Simulation summary

compound; symmetry; theory; calculated energy band gap [eV]
Pd3Sb2; Ibam; r2SCAN meta-GGA; 0.00